First-principles data

Within DFT (r2SCAN), Cu2SrO3 (Cmmm, #65) is found to have a ρ_calc of 5.51 g/cm³.
Within optB86b-vdW, LiBiPoI2 (R3m) is found to have a ρ_calc of 6.17 g/cm³ and a ΔE vs. competing phases of 27 meV/atom.
Within DFT (r2SCAN), Ni2ThSi2 (I4/mmm, #139) is found to have a calculated energy band gap of 0.00 eV.
Be2NaF5 (P321, #150) was studied in r2SCAN+rVV10, where its net magnetic moment μ equals 0.00 μB/atom.